DFT results

EV93 predicts that La4AgZn3 [P4/mmm] has a DOS within ~0.4 eV of EF of 1.000 states/eV per atom. r²SCAN gives a Cl(P) center in P1 V3 [Pm-3n, cubic] (1/8 substitution) a DOS within ~0.4 eV of EF of 0.545 states/eV per atom. r²SCAN gives a Pd(Ru) center (site 3 of 4) in Nb1 Ru3 Ti2 [P4/mmm, tetragonal] (dopant: Pd, 8.33%) a DOS within ~0.4 eV of EF of 0.723 states/eV per atom. r²SCAN predicts that P2 W1 [Cmc2_1, orthorhombic] has a DOS within ~0.4 eV of EF of 0.167 states/eV per atom. v2-sregTM gives Hf1 Ni1 Pt2 Si4 [Pm, monoclinic] a DOS within ~0.4 eV of EF of 0.348 states/eV per atom. rVV10 gives Co1 Mn2 O3 S3 [Cm, monoclinic] a DOS within ~0.4 eV of EF of 0.501 states/eV per atom, a spin polarization near the Fermi level of 65.27 %, a largest local magnetic moment (spin contribution) of 2.498 μB and an energy relative to the composition-weighted average of Mn2CoO6 and Mn2CoS6 in their C2/m forms of 88.80 meV/atom. MS1 predicts that Ir8 Ni2 V1 [C2/m, monoclinic] has a DOS within ~0.4 eV of EF of 0.954 states/eV per atom. HISS predicts that Mg4 Mn1 Ni7 [P2/m, monoclinic] (dopants far apart) has a DOS within ~0.4 eV of EF of 0.298 states/eV per atom and a largest local magnetic moment (spin contribution) of 4.027 μB. vdW-DF3-opt2 gives Al1 Ca1 Cu2 S4 [I-42m, tetragonal] a DOS within ~0.4 eV of EF of 0.364 states/eV per atom. r²SCAN-L gives a Zr(W) center in δ-WN (1/18 substitution) a DOS within ~0.4 eV of EF of 0.510 states/eV per atom. HSE predicts that a V(Fe)^{×} center in Fe4 W1 Zn1 [F-43m, cubic] (24-atom supercell) has a DOS within ~0.4 eV of EF of 0.414 states/eV per atom, a spin polarization near the Fermi level of -4.86 %, a total magnetic moment per cell of 35.28 μB and a largest local magnetic moment (spin contribution) of 3.025 μB. HSE predicts that a neutral W-on-Co antisite in WRh2Co [Ama2] (32-atom cell) has a DOS within ~0.4 eV of EF of 0.389 states/eV per atom, a spin polarization near the Fermi level of 4.70 % and a largest local magnetic moment (spin contribution) of 1.989 μB.